First-principles data

[rev-vdW-DF2] SiCl3N(CH3)2* → N(CH3)2* + SiCl3* on Si-terminated PtSi(011) (b < a < c) (remark: not checked against measurements): reaction energy (each species adsorbed separately) = -1.03 eV
[r2SCAN+rVV10//rev-vdW-DF2] the reaction CH2CHCH2* → CH2CCH2* + H* on Ni-terminated δ-Ni2Si(100) (axes b < a < c) (remark: not checked against measurements): reaction energy (each species adsorbed separately) = 0.72 eV
[RPBE//rev-vdW-DF2] *CH2CNHC → *CH2CNC + *H on the Co/Si-terminated CoSi(100) facet (remark: not checked against measurements): reaction energy (each species adsorbed separately) = -0.28 eV
[r2SCAN+rVV10] amorphous Ta2O5 with 4.7 OH/nm², reaction O-[C3H9Si]* + MoCl5 → O-MoCl4* + [C3H9Si]Cl at a full inhibitor layer of (dimethylamino)trimethylsilane (bound by SiMe3(NMe2) + H* → SiC3H9* + C2H7N; 3.9 per nm²), 1.27 nm² supercell (remark: not checked against measurements; one patch of a glass that a learned potential made; other bonds change too; the slab has a lower form): reaction energy (from the separated reactants to the adsorbed products) = 1.33 eV, reaction energy (from the separated reactants to the separated products) = -0.89 eV
[r2SCAN+rVV10] pristine Mo(110) surface, reaction MoCl5 → MoCl4* + Cl* (dissociative adsorption), 1.12 nm² surface cell (remark: not checked against measurements; other bonds change too): reaction energy (from the separated reactants to the product) = -7.75 eV
[r2SCAN+rVV10//rev-vdW-DF2] reaction Hf(N(CH3)2)(NH2)* → Hf(HN(CH3)2)(NH)* on Hf/N-terminated HfN(100) (remark: this method puts whole depositions too far uphill; the program warned about an electronic state): reaction energy (each species adsorbed separately) = 1.27 eV
[HSE06-D3(BJ)//r2SCAN+rVV10] SiOCH model surface of methylated a-SiO2 (2.8 Si-CH3/nm², 1.4 OH/nm²), reaction OH* + Hhfac → hfac* + H2O (Hhfac = hexafluoroacetylacetone (enol)), 1.45 nm² supercell (remark: not checked against measurements; one patch of a glass that a learned potential made; the slab may have a lower form): reaction energy (from the separated reactants to the adsorbed products) = 0.03 eV, reaction energy (from the separated reactants to the separated products) = 0.20 eV, desorption energy of the gaseous product = 0.17 eV
[r2SCAN+rVV10] anatase TiO2(001) ALD starting surface with 4.7 terminal hydroxyls (OH) per nm², reaction O-H* + Hf(NMe2)4 → O-Hf(NMe2)3* + HNMe2 (first ligand exchange), 1.28 nm² surface cell (remark: not checked against measurements): reaction energy (from the separated reactants to the separated products) = -1.73 eV, reaction energy (from the separated reactants to the adsorbed products, before desorption) = -2.33 eV, desorption energy of the gaseous product = 0.60 eV
[rev-vdW-DF2] elementary step Al(CH3)ClF* + * → AlClF* + CH3* on Al-terminated Al3Ta(110) (remark: this method puts whole depositions too far uphill): reaction energy (each species adsorbed separately) = 0.73 eV
[rev-vdW-DF2//r2SCAN+rVV10] β-Si3N4(0001) with mixed OH/NH termination (6.0 and 6.0 groups per nm², respectively), reaction O-H* + Hf(OtBu)4 → O-Hf(OtBu)3* + tBuOH (Hf(OtBu)4 = tetrakis(tert-butoxo)hafnium), 1.50 nm² supercell (remark: not checked against measurements; the slab has a lower form): reaction energy (from the separated reactants to the adsorbed products) = -1.27 eV, reaction energy (from the separated reactants to the separated products) = -0.78 eV, desorption energy of the gaseous product = 0.49 eV
[r2SCAN+rVV10//rev-vdW-DF2] the reaction CH4* → CH3* + H* on Al-terminated θ-CuAl2(001) precovered with 8.2 CH3 per nm², 1.46 nm² cell (remark: not checked against measurements; the surface itself rearranges; the layer rearranges into a higher form than its reference, and a lower one may exist): reaction energy (each species adsorbed separately) = 1.16 eV
[r2SCAN+rVV10//rev-vdW-DF2] reaction Rh(C2H4)(Cp)* → Rh(C2H4)* + (Cp)* on Al/Rh-terminated RhAl(110) (remark: this method puts whole depositions too far uphill): reaction energy (each species adsorbed separately) = 0.11 eV
[RPBE//r2SCAN+rVV10] unpassivated, adsorbate-free Si(001) surface, 2×1, reaction Si4H10(g) → Si2H5* + Si2H5* (dissociative adsorption; the two halves go to facing atoms of two dimer rows) at whichever two nearby dimer atoms give the lowest path (bare Si and bare Si), 2.36 nm² surface cell (remark: not checked against measurements; a state with two lone dangling bonds may have a lower, spin-polarized form): reaction energy (from the separated reactants to the product) = -1.08 eV
[r2SCAN+rVV10//rev-vdW-DF2] the reaction Ru(EtCp)* → Ru(cyclo[C(CH2CH2)CHCHCHCH])* + H* on Ru(10-11) (remark: this method puts whole depositions too far uphill): reaction energy (each species adsorbed separately) = -0.35 eV
[r2SCAN+rVV10] pristine W(110), reaction AlMe2(OiPr) → AlMe(OiPr)* + Me* (AlMe2(OiPr) = isopropoxodimethylaluminium) at a full inhibitor layer of bis(dimethylamino)dimethylsilane (bound by SiMe2(NMe2)2 → SiC4H12N* + C2H6N*; 1.3 per nm²), 1.48 nm² supercell (remark: not checked against measurements; other bonds change too; the inhibitors move aside, over an unknown barrier): reaction energy (from the separated reactants to the adsorbed products) = -1.29 eV
[optB88-vdW//rev-vdW-DF2] the reaction Ti(CH2)(CH3)* → Ti(CH3)* + CH2* on Si-terminated C54-TiSi2(111) (remark: this method puts whole depositions too far uphill): reaction energy (each species adsorbed separately) = -0.01 eV
[RPBE//rev-vdW-DF2] reaction Zr(CH3)(Cp)* → Zr(CH3)* + (Cp)* on Si-terminated ZrSi2(021) (axes c < a < b) (remark: this method puts whole depositions too far uphill): reaction energy (each species adsorbed separately) = 1.16 eV
[rev-vdW-DF2] the reaction CH3CHCH2* → CH2CHCH2* + H* on Co/Si-terminated CoSi2(110) (remark: not checked against measurements): reaction energy (each species adsorbed separately) = 0.42 eV
[RPBE//rev-vdW-DF2] reaction AlH(EtCp)* → Al(EtCp)* + H* on Al/Ir-terminated IrAl(110) (remark: this method puts whole depositions too far uphill): reaction energy (each species adsorbed separately) = -1.27 eV
[r2SCAN+rVV10] a-SiCN:H with 39 at.% H (modeled as Si36N22C28H54), reaction Si-N + H2S → Si-SH + H-N of one molecule with one Si-N bond, at one 1.79 Å bond selected for low product energy, attacked Si coordinated by 4 N, leaving N by 3 Si, Si–N–Si angles of 112° and 127° to the breaking bond (remark: this method missed its lab check on reaction energies; the glass is a bond-switching model): reaction energy (from the free gas and the empty glass, negative if favourable) = -1.25 eV
[r2SCAN+rVV10//rev-vdW-DF2] dissociation of IrO(hfac)* into IrO* and hfac* on Ir(111), hfac: hexafluoroacetylacetonate (remark: this method puts whole depositions too far uphill): reaction energy (each species adsorbed separately) = -0.58 eV
[HSE06-D3(BJ)//r2SCAN+rVV10] otherwise H-covered 4H-SiC(11-20), reaction SiCl2(g) → SiCl2* (addition to dangling bonds; one Si atom bonds to the bare site) at a bare Si atom, a neighbouring C bears H, 1.07 nm² cell (remark: not checked against measurements): reaction energy (from the separated reactants to the product) = -2.15 eV
[r2SCAN+rVV10//rev-vdW-DF2] step H2O* + Br* → HBr* + OH* on Mo3Si(110) with Si termination (remark: not checked against measurements): reaction energy (each species adsorbed separately) = 0.75 eV
[ωB97M-V//r2SCAN+rVV10] adsorbate-free m-HfO2(001), etch step (*Cl)3(*O)(*OH)HfCl → the surface without it + HfCl4(g) (HfCl4 leaving; once the site has reacted with 4 HCl), 1.06 nm² surface cell (remark: not checked against measurements; it's only for a move to another site; the surface is metastable, as it has a lower form): reaction energy (to the adsorbed products, before desorption) = -1.01 eV
[r2SCAN+rVV10] bare TiN(100), reaction [C4H9S]* + MoOCl4 → Cl* + [C4H9S]MoOCl3* at a full inhibitor layer of butanethiol (bound by BuSH → C4H9S* + ½ H2; 5.6 per nm²), less one molecule per cell,, 1.78 nm² cell (remark: not checked against measurements; other bonds change too; the reference layer relaxed to a lower form): reaction energy (from the separated reactants to the separated products) = 0.44 eV
[optB88-vdW//rev-vdW-DF2] loss of one H atom from adsorbed CH2OH to the surface, forming CHOH* and H*, on Si-terminated Mo5Si3(110) (remark: not checked against measurements): reaction energy (each species adsorbed separately) = 0.05 eV
[optB88-vdW//r2SCAN+rVV10] hydroxylated h-La2O3(0001) with 10.0 OH nm⁻², reaction O-H* + HfCl4 → O-HfCl3* + HCl, 1.20 nm² supercell (remark: not checked against measurements; other bonds change too; the slab has a lower form; the surface has many forms, and lower ones may exist): reaction energy (from the separated reactants to the adsorbed products) = -2.52 eV, reaction energy (from the separated reactants to the separated products) = -2.00 eV, desorption energy of the gaseous product = 0.53 eV
[r2SCAN+rVV10//rev-vdW-DF2] surface reaction cyclo[CH2CHCHCHCHCH](ads) → C6H6(ads) + H(ads) on Ni(111) (remark: not checked against measurements): reaction energy (each species adsorbed separately) = -0.61 eV
[optB88-vdW//rev-vdW-DF2] step in which adsorbed CH3C(O)CH2O and adsorbed O react to give adsorbed CH2C(O)CH2O and adsorbed OH on Cu(111) (remark: not checked against measurements): reaction energy (each species adsorbed separately) = -0.06 eV
[rev-vdW-DF2 on r2SCAN+rVV10 geometries] a-Si:H (10% H, H12Si108 cell), reaction Si-Si + H2 → Si-H + H-Si of one molecule with one Si-Si bond, local geometry of one bond chosen for a low-lying saddle point: length 2.34 Å, target Si attached to 4 Si, departing Si attached to 4 Si at 93°, 104° and 139° relative to the bond (remark: the same calculation in r2SCAN+rVV10 missed its lab check on reaction energies; a learned potential made the glass; some cells of the glass have a lower form): reaction energy (from the free gas and the empty glass, negative if favourable) = 0.28 eV
[RPBE//rev-vdW-DF2] scission of surface-bound NO into adsorbed N and O on the Si-terminated (011) plane of IrSi (Miller indices referred to axes with b < a < c) (remark: not checked against measurements): reaction energy (each species adsorbed separately) = -0.76 eV
[RPBE//rev-vdW-DF2] the reaction Ti(CH3CH(CH3)O)4* → Ti(CH3CH(CH3)O)3(CH3C(CH3)O)* + H* on Al-terminated γ-TiAl(110) (remark: this method puts whole depositions too far uphill): reaction energy (each species adsorbed separately) = 0.48 eV